DFT results

Within r²SCAN, Ba<sub>3</sub>InO [Pm-3m] is found to have a computed band gap of 0.00 eV.
ScInSb2S6 [R3m] was studied in HSE, where its computed band gap equals 1.18 eV.
Within HSE12s, Mg<sub>2</sub>RuSn [P6<sub>3</sub>/mmc] is found to have a computed band gap of 0.00 eV.
stibnite antimony sulfide [Pnma] ((001) biaxial strain, ε = +4.5%) was studied in HSE06+D3(BJ), where its computed band gap equals 1.55 eV. As measured, unstrained Sb2S3 (orthorhombic, Pnma) has a band gap of 1.7 eV (300 K).